Computed values

When rutile TaO2 [P42/mnm] is calculated with DFT (PBEsol) (remark: doubtful: it includes the strain energy of another functional's geometry), the formation energy is -2.63 eV/atom.
When MnCo2NiB4 [Pm] is calculated with DFT (PBEsol), the formation energy is -0.45 eV/atom.
As measured, Nb2O5 (phase not stated) has a formation enthalpy of -1940 kJ/mol (298 K). We ran DFT (PBE) on Nb2O5 [I4/mmm] (remark: doubtful: it includes the strain energy of another functional's geometry) and found that its formation energy is -2.57 eV/atom.
We ran DFT (PBEsol) on Ti₃NbO₈ [P6₃mc] and found that its formation energy is -2.95 eV/atom.
We ran DFT-LDA on Sn₃Mg₅Na₂ [I4/mmm] and found that its formation energy is -0.21 eV/atom.
We ran PBE+D3(BJ) on NaSbTe₂ [R3̄m] and found that its formation energy is -0.45 eV/atom.
We ran SevenNet-l3i5+D3(BJ) (machine-learned potential) on PtSnS₂Se₂ [Pm] and found that its formation energy is -0.43 eV/atom.
When Mo₄SSeTe₆ [P3m1] is calculated with rev-vdW-DF2, the formation energy is -0.34 eV/atom.
When MgCdSSe [Cm] is calculated with PET-OMat-S (machine-learned potential), the formation energy is -0.97 eV/atom.
We ran rev-vdW-DF2 on GeSi₂O₆ [C222] (remark: doubtful: it includes the strain energy of another functional's geometry) and found that its formation energy is -2.49 eV/atom.
We ran DFT (r2SCAN) on CuTa [P6̄m2] and found that its formation energy is 0.29 eV/atom.
We ran DFT-LDA on In2TeSe [Cm] (remark: doubtful: it includes the strain energy of another functional's geometry) and found that its formation energy is -0.36 eV/atom.
When W₂S₃Se [P3m1] is calculated with DFT-LDA (remark: doubtful: it includes the strain energy of another functional's geometry), the formation energy is -0.91 eV/atom.
When Nb₆TaN₇ [P6̄m2] is calculated with DFT (PBE), the formation energy is -1.17 eV/atom.
When vacancy-ordered double perovskite SnCs₂Br₆ is calculated with PET-OMAD-S (machine-learned potential), the formation energy is -1.40 eV/atom.
When SnGe₂Si₃N₈ [Pm] is calculated with DFT-LDA (remark: doubtful: it includes the strain energy of another functional's geometry), the formation energy is -0.82 eV/atom.